According to rev-vdW-DF2//r2SCAN+rVV10, the reaction SnCl4(g) → SnCl3* + Cl* (dissociative adsorption) at two bonded surface atoms (bare Si and bare Si) on otherwise H-covered Si(110) (1.25 nm² cell) (remark: not checked against measurements) has a reaction energy (from the separated reactants to the product) of -2.99 eV.
At the scalar-relativistic r2SCAN level, an isolated Ru⁰–Bi⁰ atom pair (lowest-energy spin-unrestricted solution found) shows an expectation value of S² (0.9 Å apart) of 3.76, an expectation value of S² (1 Å apart) of 3.76, an expectation value of S² (1.1 Å apart) of 3.76, an expectation value of S² (1.2 Å apart) of 3.76, an expectation value of S² (1.3 Å apart) of 3.76 and an expectation value of S² (1.4 Å apart) of 0.76.
According to ωB97M-V//ωB97X-D3(BJ), the gas-phase dissociation Ta(NtBu)⁺ → Ta + NtBu⁺ (rearranged) (remark: not checked against measurements; unsure, as CCSD(T) disagrees; a ground state's spin is unsure; spin-contaminated; an atom's spin-orbit lowering may be too small) has a dissociation energy at 0 K of 4.63 eV.
According to DFT (r2SCAN), an O atom (bonded to 4 In; 3.74 Å from the defect) at interstitial H (charge +1; as a hydroxyl; nearest metals Zn at 2.4 Å, Zn at 2.4 Å, In at 2.6 Å, Zn at 2.8 Å and Zn at 2.9 Å) in amorphous In-Ga-Zn oxide (In:Ga:Zn = 3:1:1) (remark: not checked against measurements; a learned potential made the glass; without the cell's charged background, about 0.2 eV higher per unit of positive charge; with the core hole its sign may differ) has an initial-state O 1s binding-energy shift (relative to its element's mean in the defect-free film) of 0.44 eV and an initial-state O 1s binding-energy shift (relative to the same atom without the defect) of 0.08 eV.
According to r2SCAN+rVV10//rev-vdW-DF2, the Rh(111) surface reaction step RhCl(CO)₂(s) + BH₂(s) → Rh(CO)₂(s) + BH₂Cl(s), with (s) denoting an adsorbed surface species (remark: the same calculation in rev-vdW-DF2 missed its lab check; the slab's lower magnetic state isn't used) has an activation barrier from the separately adsorbed reactants of 0.70 eV.
At the DFT (r2SCAN) level, cubic trinickel silicide (Ni₃Si) (space group Pm-3m, No. 221) shows a mean Bader charge of Ni of -0.16 e and a mean Bader charge of Si of 0.47 e.
At the ωB97M-V/SMD//B3LYP-D4 level, the first intermediate in the aqueous cleavage of the Si-O bond of Si(OSiH3)(CH3)2-OSiH3 (a cluster model of a low-k organosilicate) by water (3 further explicit waters, in pure water, associative path; at this point: adduct) shows a Si-O Wiberg bond order (bond to the leaving group) of 0.50, an intrinsic atomic orbital charge on the central Si of 1.67 e and an intrinsic atomic orbital charge on the leaving O of -1.01 e.
According to DD-PBE0 on HSE06 geometries, the H–vacancy complex (Hᵢ–V_Ge) in rutile germanium dioxide (charge state -2, total spin 1/2, point group approx. Cs) has a net spin on all the Ge atoms of -0.02 electrons, a net spin on all the H atoms of 0.00 electrons and a net spin on all the O atoms of 1.02 electrons.
At the LAK on r2SCAN geometries level, an O atom (bonded to 3 In; 3.93 Å from the defect) at an O vacancy holding one H (charge -1; as H on metal; the missing O was bonded to 4 In; nearest metals In at 1.9 Å, In at 2.0 Å, In at 2.3 Å, In at 2.3 Å and Ga at 3.5 Å) in amorphous indium gallium zinc oxide with an atomic ratio of In:Ga:Zn = 3:1:2 (remark: such values missed their lab check; a learned potential made the glass; metals trap two of the electrons, and in HSE06 such forms are almost never as stable as charge +1) shows a quadrupole coupling C_Q of ¹⁷O of 4.83 MHz.
At the r2SCAN+rVV10 level, the reaction P-O + H2 → P-H + H-O of one molecule with one P-O bond in borophosphosilicate glass (BPSG) with 3 B and 2 P atoms per 14 Si atoms (Si₂₈B₆P₄O₇₅ cell) (reacted state of one typical bond of 1.56 Å, first shell of 4 O around the attacked P and 1 P + 1 Si around the departing O, whose bond angle is 143°) (remark: the glass is a bond-switching model) shows a Bader charge of the attacked P of 3.50 e, a Bader charge of the leaving O of -1.51 e, a Bader charge of the molecule's attacking H of -0.49 e and a Bader charge of the transferred H of 0.68 e.
At the DFT (r2SCAN) level, W on Ga's site in beta-Ga2O3 (space group C2/m) (octahedral Ga site, charge +3) shows an on-site force constant of W (softest direction) of 34.5 eV/Å², an on-site force constant of W (intermediate direction) of 37.6 eV/Å² and an on-site force constant of W (stiffest direction) of 43.7 eV/Å².
At the LAK level, F_N in the TiN(001)/m-ZrO₂(010)/TiN(001) stack with 5.5 excess O per nm² (electrode termination layer at interface 1, number of Ti neighbours = 5, sheet density 9.2×10¹³/cm²) (remark: one site in one model) shows a Bader charge of the F atom of -0.86 e.
At the HSE06 (relaxed in HSE06) level, substitutional N at the O site in a-InGaZnO with In:Ga:Zn = 1:3:2 (averaged over sites, EF = CBM, ½N₂ and ½O₂ references) (remark: a learned potential made the glass; not checked against measurements, and a related check on crystals missed) shows a formation energy (charge +1) of 5.92 eV, a formation energy (charge 0) of 4.73 eV and a formation energy (charge -1) of 3.50 eV.
According to ωB97M-V//r2SCAN+rVV10, the reaction PH3 → PH2* + H* (with the H going to the surface's N or O, opening one of the surface's Si-N bonds) on amorphous Si2N2O with 1.7 NH2, 3.4 OH and 3.4 NH per nm² (1.18 nm² cell) (remark: r2SCAN+rVV10 missed its lab check on barriers; its edge-sharing tetrahedra may be unusually reactive; one patch of a glass that a learned potential made; the slab has a lower form) has an activation barrier (from the adsorbed state) of 2.00 eV and a transition-state energy (relative to the separated reactants) of 1.63 eV.
According to CCSD(T)//ωB97X-D3(BJ), the gas-phase dissociative electron attachment e⁻ + SiF2(SMe) → SiF2 + SMe⁻ (remark: not checked against measurements) has a thermochemical threshold energy at 0 K of -0.21 eV.
According to DFT (r2SCAN), Si on the Al site at the metastable symmetric Σ5 [001] tilt boundary with (310) boundary plane in θ-CuAl₂ (substituted for Al where the boundary is most open, one solute atom per 0.91 nm² of grain boundary) (remark: not checked against measurements) has a segregation energy from a substitutional site in bulk CuAl2 (negative if bound) of 0.05 eV.
At the harmonic transition-state theory on r2SCAN+rVV10//rev-vdW-DF2 level, CH₃C(O)₂CHC(CH₂)O(a) → CH₃C(O)₂CC(CH₂)O(a) + H(a) on the Mo(111) facet (remark: the same calculation in rev-vdW-DF2 missed its lab check on barriers) shows a log10 of the forward rate constant in s⁻¹ (200 °C) of 5.0, a log10 of the forward rate constant in s⁻¹ (300 °C) of 6.4, a log10 of the forward rate constant in s⁻¹ (400 °C) of 7.4 and a log10 of the backward rate constant in s⁻¹ (300 °C, per site at unit coverages) of 2.9.
At the r2SCAN with spin–orbit coupling + Boltzmann transport with a constant relaxation time level, hexagonal BaTl₂ (space group P6₃/mmc, No. 194) (relaxed using the r2SCAN functional) (remark: the same calculation in r2SCAN missed its lab check on Hall coefficients for a constant mean free path; the mean Hall coefficient's sign depends on the scattering that is assumed) shows an ordinary weak-field Hall coefficient at 295 K (negative if electron-like) (field along a) of -95.6 ×10⁻¹⁰ m³/C, an ordinary weak-field Hall coefficient at 295 K (negative if electron-like) (field along c) of -132 ×10⁻¹⁰ m³/C and an ordinary weak-field Hall coefficient at 295 K (negative if electron-like) (averaged over directions) of -108 ×10⁻¹⁰ m³/C.
At the CCSD(T)//ωB97X-D3(BJ) level, the dissociation of gaseous GaF(NH₂) into GaF and NH₂ (remark: not checked against measurements) shows a bond dissociation energy at 0 K of 1.20 eV.
At the DFT (r2SCAN) level, an In atom (bonded to 6 O; 3.72 Å from the defect) at an O vacancy (charge +2; the missing O was bonded to 2 Ga and 1 Zn; nearest metals Zn at 1.6 Å, Ga at 2.4 Å, Ga at 2.7 Å, Zn at 3.5 Å and Ga at 3.5 Å) in amorphous indium gallium zinc oxide with an atomic ratio of In:Ga:Zn = 2:3:1 (remark: such values missed their lab check, which had only other elements; a learned potential made the glass) shows a quadrupole coupling C_Q of ¹¹⁵In of 175 MHz and a field-gradient asymmetry η of 0.16.
At the DFT (r2SCAN) level, fluorine incorporated in place of oxygen in a low-density amorphous InGaZnO₄ network (mass density 5.24 g/cm³) (where the host O had one 1.82 Å bond to Ga and two bonds to In of 2.15 and 2.19 Å) (remark: a learned potential made the glass; not checked against measurements; one site in one model; in a larger cell the conduction band may take its electrons; includes a lasting rearrangement of the glass) shows a transition level below conduction band (+1/-1) of -0.79 eV.
According to DFT (r2SCAN), a self-supporting film (orientation (001), thickness 0.64 nm) of tetragonal titanium trialuminide (Al₃Ti) (space group I4/mmm, No. 139) (D022 structure, 3 atomic layers, both faces Al-terminated, 300 K, current along [110]) (remark: not checked against measurements) has a ballistic conductance per width of 5.29 G₀/nm, a ballistic conductance per cross-sectional area of 0.639 ×10¹⁵ S/m², a ratio to the bulk's ballistic conductance per area of 1.29 and a ratio to the bulk's conductivity (at the same constant relaxation time) of 1.07.
At the RPBE level, a 4-atom Rh cluster on Ta(110) (lowest form found, unreacted with the surface) (remark: the same calculation in r2SCAN+rVV10 missed its lab check) shows a binding energy per atom against isolated adatoms (positive if bound) of -0.09 eV, an energy to detach one atom as an isolated adatom of -0.07 eV, an energy per atom relative to the bulk metal of -1.08 eV, a binding energy per atom against free atoms (positive if bound) of 6.07 eV and an energy to split into adsorbed clusters of 2 and 2 atoms of 0.06 eV.
At the DFT (r2SCAN) level, the Σ13 (431)[-111] symmetric tilt grain boundary in CsCl-type IrAl (remark: not checked against measurements) shows a grain boundary energy of 1.384 J/m² and an excess volume per area of 0.38 Å.
At the ωB97M-V/SMD//B3LYP-D4 level, the aqueous cleavage of the Ge-S bond of GeH2(OH)-SGeH3 (a cluster model of GeS2) by HF (3 further explicit waters, etchant at 1 mol/L, associative path) (remark: this method missed its lab check) shows an electronic energy of the reactant complex relative to the separated reactants of -32.6 kJ/mol, an electronic energy of the first transition state relative to the separated reactants (Ge-F forms and 2 H transfers) of 5.8 kJ/mol, an electronic energy of the intermediate relative to the separated reactants (adduct) of -2.8 kJ/mol, an electronic energy of the second transition state relative to the separated reactants (Ge-S breaks and H transfer) of 26.7 kJ/mol and an electronic energy of the product complex relative to the separated reactants of -16.6 kJ/mol.
At the HSE06//r2SCAN+rVV10 level, the reaction OH(surface) + HF(g) → F(surface) + H2O(g) on surface-hydroxylated hexagonal La₂O₃(0001) with a rearranged, OH-bearing structure, after replacement of 10.0 × 10¹⁴ OH/cm² with F (in-plane supercell area: 1.20 nm2) (remark: not checked against measurements; a rebuilt layer, which a real surface needn't reach) shows a mean reaction energy (from zero up to this coverage) of -0.81 eV and a mean reaction energy (from 7.5 per nm² up to this coverage) of -0.71 eV.
At the r2SCAN+rVV10 level, the reaction Hf(CH3)4* → Hf vacancy + Hf(CH3)4(g) at a top Hf atom (originally bonded to 6 F) on HfF₄ in the amorphous phase (in-plane supercell area: 1.39 nm2) (remark: not checked against measurements; one site of one small amorphous model) shows a desorption energy of the etch product of 1.89 eV.
At the r2SCAN+rVV10 level, a slab model of the orthorhombic Pca21 ZrO₂ (111) surface (free-standing, 8 cation layers) (polar along c, each face carrying 4 H₂O per 46 Å² cell, with 1 H⁺ fewer on the positive face and 1 more on the negative face) (remark: not checked against measurements) shows a mean cation Bader charge in cation layer 1 (counted from the polarization's positive face) of 2.68 e, a mean cation Bader charge in cation layer 2 (counted from the polarization's positive face) of 2.68 e, a mean cation Bader charge in cation layer 3 (counted from the polarization's positive face) of 2.68 e, a mean cation Bader charge in cation layer 4 (counted from the polarization's positive face) of 2.68 e, a mean cation Bader charge in cation layer 5 (counted from the polarization's positive face) of 2.68 e and a mean cation Bader charge in cation layer 6 (counted from the polarization's positive face) of 2.68 e.
According to r2SCAN + T-matrix and Boltzmann transport, substitutional Mg on the Ge site (MgGe) in zinc-blende Ge₀.₅Si₀.₅ (space group F-43m, No. 216) (ordered cell, defect charge -2, scattering by free carriers not included) (remark: this method missed its lab check on dopants that give free carriers; the change in the bonds probably reaches beyond the atoms calculated; the real, disordered material conducts heat much less well) has a lattice thermal conductivity at 300 K (1e17 defects/cm³) of 127 W/(m K), a lattice thermal conductivity at 300 K (1e18 defects/cm³) of 124 W/(m K), a lattice thermal conductivity at 300 K (1e19 defects/cm³) of 103 W/(m K), a lattice thermal conductivity at 300 K (1e20 defects/cm³) of 52.0 W/(m K) and a lattice thermal conductivity at 300 K (1e21 defects/cm³) of 18.0 W/(m K).
At the hybrid DFT (HSE06) level, interstitial Ta (Taᵢ) in m-hafnium oxide (charge 0, spin 1/2, about C1 symmetry, nucleus: Ta with 6 O at 2.07 to 2.35 Å and 3 Hf at 2.60 to 2.83 Å, part of the defect and with the most spin) (remark: transition-metal guests' couplings missed their lab check; the orbital term is left out, and may be large; the isotropic part lacks core polarization; in a test radical the isotropic part was over 25% off the all-electron value) shows an axial ¹⁸¹Ta hyperfine coupling b (A∥ = a + 2b) of 108 MHz.
According to TASK on r2SCAN geometries, bulk SiGe (F-43m) in which 0.926% of the silicon sites are occupied by nitrogen (impurity density 2.2×10²⁰ cm⁻³) (non-SOC calculation, ordered alloy host at its undoped r2SCAN lattice constants, periodic neutral impurity array) (remark: not checked against measurements) has a computed mean energy of the minority-spin impurity band in the gap (above the valence band edge) of 0.76 eV, a computed bottom of the minority-spin impurity band in the gap (above the valence band edge) of 0.59 eV, a computed top of the minority-spin impurity band in the gap (above the valence band edge) of 0.81 eV, a filling of the minority-spin impurity band in the gap of 4 %, a share on N of the minority-spin impurity band in the gap of 13 % and a share on N's neighbors of the minority-spin impurity band in the gap of 36 %.
At the r2SCAN+rVV10 level, AlMe2Cl adsorbed on hydroxylated α-Al2O3(0001), with 5.1 terminal OH and 5.1 bridging OH per nm² (coverage 0.73 per nm², intact) shows a shortest bond from adsorbate Al to surface O of 1.88 Å, a shortest hydrogen bond (O-H···Cl, from the surface's H to the acceptor) of 2.17 Å, a largest change in Al-Cl bond length on adsorption of 0.129 Å and a largest change in Al-C bond length on adsorption of 0.013 Å.